First-principles data

the reaction CH4* → CH3* + H* on Si-terminated NbSi2(10-12) precovered with 15.6 Si per nm² (1.53 nm² cell) was studied in harmonic transition-state theory on RPBE//rev-vdW-DF2 (remark: an adsorbed state may be short-lived; the layer has a lower arrangement that the search missed; the layer is metastable; may be too fast, as any rise to the separated fragments isn't counted; the reactant is unbound in this method, so this means little), where its log10 of the rate constant of the forward reaction in s⁻¹ at 200 °C equals -9.3, its log10 of the rate constant of the forward reaction in s⁻¹ at 300 °C equals -5.9 and its log10 of the rate constant of the forward reaction in s⁻¹ at 400 °C equals -3.5.
Within harmonic transition-state theory on RPBE//rev-vdW-DF2, the O-transfer step from adsorbed OCHCH2CO to the Ir(100) surface, OCHCH2CO* → CHCH2CO* + O* is found to have a log10 of the rate constant of the forward reaction in s⁻¹ at 200 °C of 5.5, a log10 of the rate constant of the forward reaction in s⁻¹ at 300 °C of 6.8, a log10 of the rate constant of the forward reaction in s⁻¹ at 400 °C of 7.7 and a log10 of the reverse rate constant in s⁻¹ at 300 °C, per site at unit coverages of 3.6.
the reaction H2* → 2 H* on Al/Co-terminated CoAl(110) precovered with 7.7 Cl per nm² (0.91 nm² cell) was studied in harmonic transition-state theory on rev-vdW-DF2 (remark: this method missed its lab check on clean surfaces' barriers; it may split as it lands; the program warned about an electronic state), where its log10 of the rate constant of the forward reaction in s⁻¹ at 200 °C equals -2.3, its log10 of the rate constant of the forward reaction in s⁻¹ at 300 °C equals -0.3 and its log10 of the rate constant of the forward reaction in s⁻¹ at 400 °C equals 1.2.
SiI3CH3(ads) → CH3(ads) + SiI3(ads) on C54-TiSi2(131), Si/Ti-terminated, Miller indices referred to axes a < b < c was studied in harmonic transition-state theory on optB88-vdW//rev-vdW-DF2 (remark: the same calculation in rev-vdW-DF2 missed its lab check on barriers; an adsorbate has partly split; it probably has a faster way to split; only an estimate, as no saddle converged), where its log10 of the rate constant of the forward reaction in s⁻¹ at 200 °C equals 5.7, its log10 of the rate constant of the forward reaction in s⁻¹ at 300 °C equals 6.9 and its log10 of the rate constant of the forward reaction in s⁻¹ at 400 °C equals 7.7.
Within harmonic transition-state theory on optB88-vdW//rev-vdW-DF2, the elementary step CH2C* → CHC* + H* on the Al/Cu-terminated η2-CuAl(001) surface, with cell axes ordered b < c < a (remark: the same calculation in rev-vdW-DF2 missed its lab check on barriers) is found to have a log10 of the rate constant of the forward reaction in s⁻¹ at 200 °C of 2.8, a log10 of the rate constant of the forward reaction in s⁻¹ at 300 °C of 4.6, a log10 of the rate constant of the forward reaction in s⁻¹ at 400 °C of 5.8 and a log10 of the reverse rate constant in s⁻¹ at 300 °C, per site at unit coverages of 7.4.
the reaction Rh(C2H4)2(acac)* → Rh(C2H4)2* + acac* on Rh(211) precovered with 7.9 O per nm² (1.78 nm² cell, acac: acetylacetonate) was studied in harmonic transition-state theory on RPBE//rev-vdW-DF2 (remark: the surface itself rearranges; the barrier may be too high, as the path starts above the reactants' lowest state; the saddle has no imaginary mode on a rigid slab; the layer rearranges into a higher form than its reference, and a lower one may exist; DFT didn't follow the whole path; may be too fast, as any rise to the separated fragments isn't counted; the reactant is unbound in this method, so this means little), where its log10 of the rate constant of the forward reaction in s⁻¹ at 200 °C equals -13.9, its log10 of the rate constant of the forward reaction in s⁻¹ at 300 °C equals -9.2 and its log10 of the rate constant of the forward reaction in s⁻¹ at 400 °C equals -5.9.
Within harmonic transition-state theory on RPBE//rev-vdW-DF2, the surface step AlH3Cl* + ZrCl3* → ZrHCl3* + AlH2Cl* at the Al-terminated (110) facet of D0_23-type ZrAl3 is found to have a log10 of the forward reaction rate per site in s⁻¹ at unit coverages and 200 °C of 12.8, a log10 of the forward reaction rate per site in s⁻¹ at unit coverages and 300 °C of 12.9, a log10 of the forward reaction rate per site in s⁻¹ at unit coverages and 400 °C of 13.0 and a log10 of the reverse rate constant in s⁻¹ at 300 °C, per site at unit coverages of 5.5.
Within harmonic transition-state theory on RPBE//rev-vdW-DF2, NiCl2_ads + H_ads → NiCl_ads + HCl_ads on mixed Al/Ni-terminated NiAl(110) pre-covered with 12.8 H per nm² (0.94 nm² cell) (remark: the layer rearranges into a higher form than its reference, and a lower one may exist) is found to have a log10 of the forward reaction rate per site in s⁻¹ at unit coverages and 200 °C of 7.1, a log10 of the forward reaction rate per site in s⁻¹ at unit coverages and 300 °C of 8.5, a log10 of the forward reaction rate per site in s⁻¹ at unit coverages and 400 °C of 9.4 and a log10 of the reverse rate constant in s⁻¹ at 300 °C, per site at unit coverages of 11.0.
the reaction Pt(CH3)3(Cp)* + O* → Pt(CH3)3* + cyclo[CH(O)CHCHCHCH]* on Pt(111) was studied in harmonic transition-state theory on r2SCAN+rVV10//rev-vdW-DF2 (remark: the same calculation in rev-vdW-DF2 missed its lab check on barriers; only an estimate, as no saddle converged), where its log10 of the forward reaction rate per site in s⁻¹ at unit coverages and 200 °C equals 7.2, its log10 of the forward reaction rate per site in s⁻¹ at unit coverages and 300 °C equals 8.4, its log10 of the forward reaction rate per site in s⁻¹ at unit coverages and 400 °C equals 9.2 and its log10 of the reverse rate constant in s⁻¹ at 300 °C, per site at unit coverages equals -11.2.
the reaction CoH(PF3)3* → Co(PF3)3* + H* on Co/Si-terminated CoSi2(110) was studied in harmonic transition-state theory on RPBE//rev-vdW-DF2, where its log10 of the rate constant of the forward reaction in s⁻¹ at 200 °C equals 10.9, its log10 of the rate constant of the forward reaction in s⁻¹ at 300 °C equals 11.4, its log10 of the rate constant of the forward reaction in s⁻¹ at 400 °C equals 11.8 and its log10 of the reverse rate constant in s⁻¹ at 300 °C, per site at unit coverages equals 8.8.
the reaction Ru(C6H6)(chd)* → Ru(cyclo[CCHCHCHCHCH])(chd)* + H* on Al-terminated RuAl(100) precovered with 22.3 Ru per nm² (1.61 nm² cell, chd: 1,3-cyclohexadiene) was studied in harmonic transition-state theory on rev-vdW-DF2 (remark: this method missed its lab check on clean surfaces' barriers; the surface itself rearranges; an adsorbate's ring lies on the surface, and has nearly left its metal; it may split as it lands; the barrier may be far too high, as the path may not begin at the reactant's lowest pose; the program warned about an electronic state; the search may have missed a lower arrangement of the layer; a lower path, on which other bonds change too, may exist; the barrier may be too low, as DFT didn't follow the whole path; may be too fast, as any rise to the separated fragments isn't counted), where its log10 of the rate constant of the forward reaction in s⁻¹ at 200 °C equals -2.9, its log10 of the rate constant of the forward reaction in s⁻¹ at 300 °C equals -0.1 and its log10 of the rate constant of the forward reaction in s⁻¹ at 400 °C equals 1.8.
the decomposition of Co(CO)3(NO)* to Co(CO)3* + NO* on CO-covered Co/Si-terminated CoSi(100) at 3.4 CO/nm² (1.17 nm² cell) was studied in harmonic transition-state theory on r2SCAN+rVV10//rev-vdW-DF2 (remark: the same calculation in rev-vdW-DF2 missed its lab check on clean surfaces' barriers; an adsorbed state may be short-lived; it may split as it lands; the barrier may be too high, as the path starts above the reactants' lowest state; the slab's lower magnetic state isn't used; may be too fast, as any rise to the separated fragments isn't counted), where its log10 of the rate constant of the forward reaction in s⁻¹ at 200 °C equals 6.4, its log10 of the rate constant of the forward reaction in s⁻¹ at 300 °C equals 7.5 and its log10 of the rate constant of the forward reaction in s⁻¹ at 400 °C equals 8.3.
Within harmonic transition-state theory on r2SCAN+rVV10//rev-vdW-DF2, the reaction AlH2F* → AlHF* + H* on Al-terminated Ni2Al3(10-11) (remark: the same calculation in rev-vdW-DF2 missed its lab check on barriers) is found to have a log10 of the rate constant of the forward reaction in s⁻¹ at 200 °C of 8.0, a log10 of the rate constant of the forward reaction in s⁻¹ at 300 °C of 8.8, a log10 of the rate constant of the forward reaction in s⁻¹ at 400 °C of 9.5, a log10 of the reverse rate constant in s⁻¹ at 300 °C, per site at unit coverages of 8.8 and a log10 of the reaction probability per gas-surface collision at 300 °C of 0.0.
*(CH3)3CNH2 → *CH3C(CH2)(CH3)NH2 + *H on CO*-precovered Mo(110), 10.7 CO* nm⁻² (1.12 nm² cell) was studied in harmonic transition-state theory on r2SCAN+rVV10//rev-vdW-DF2 (remark: the same calculation in rev-vdW-DF2 missed its lab check on clean surfaces' barriers; may be too fast, as any rise to the separated fragments isn't counted), where its log10 of the rate constant of the forward reaction in s⁻¹ at 200 °C equals 7.8, its log10 of the rate constant of the forward reaction in s⁻¹ at 300 °C equals 8.1 and its log10 of the rate constant of the forward reaction in s⁻¹ at 400 °C equals 8.3.
Si(CH3)3(N(C(CH3)(NCH3))(CH3))* → Si(CH3)2(N(C(CH3)(NCH3))(CH3))* + CH3* on the (0001) surface of cobalt was studied in harmonic transition-state theory on RPBE//rev-vdW-DF2 (remark: the reactant is unbound in this method, so this means little), where its log10 of the rate constant of the forward reaction in s⁻¹ at 200 °C equals -0.3, its log10 of the rate constant of the forward reaction in s⁻¹ at 300 °C equals 1.8 and its log10 of the rate constant of the forward reaction in s⁻¹ at 400 °C equals 3.3.
the reaction Ru(acac)2(CO)2* → Ru(acac)2(CO)* + CO* on Ru(10-15) precovered with 5.9 NH per nm² (1.69 nm² cell, acac: acetylacetonate) was studied in harmonic transition-state theory on optB88-vdW//rev-vdW-DF2 (remark: the same calculation in rev-vdW-DF2 missed its lab check on clean surfaces' barriers; the layer rearranges into a higher form than its reference, and a lower one may exist; the search may have missed a lower arrangement of the layer; the barrier may be far too high, as the top wasn't joined to the reactant; no saddle, as the path falls straight to the products; may be too fast, as any rise to the separated fragments isn't counted), where its log10 of the rate constant of the forward reaction in s⁻¹ at 200 °C equals 8.1, its log10 of the rate constant of the forward reaction in s⁻¹ at 300 °C equals 8.7, its log10 of the rate constant of the forward reaction in s⁻¹ at 400 °C equals 9.1 and its log10 of the reactive sticking probability at 300 °C, assuming no blocking by the layer equals 0.0.